Formula  Symmetry  Method  Crystal density [g/cm3]  Atomization energy per atom [eV atom⁻¹]  experiment
platinum diphosphide  C2/c  r²SCAN+rVV10  8.51  5.07  PtP2 (Pa-3): density = 9.01 g/cm³
PtBaTe2  P4/mbm  DFT-r2SCAN  7.81  4.25  -